Within r2SCAN+rVV10 shifted to the HSE06 gap, HoI2Cl (C2/m) is found to have a refractive index at 589 nm (at 46° from c) of 1.98, a refractive index at 589 nm (along b) of 2.00 and a refractive index at 589 nm (at 27° from a) of 2.09.
KMgPO4·6H2O (Pmn21) was studied in r2SCAN+rVV10 shifted to the HSE06 gap, where its refractive index at 589 nm (along a) equals 1.49, its refractive index at 589 nm (along b) equals 1.50 and its refractive index at 589 nm (along c) equals 1.49.